DFT results

When TlGeBrF₂ (space group P2₁/m, No. 11) is calculated with r2SCAN+rVV10, the mean Bader charge (Tl) is 0.82 e, the mean Bader charge (Ge) is 1.33 e, the mean Bader charge (Br) is -0.61 e and the mean Bader charge (F) is -0.77 e.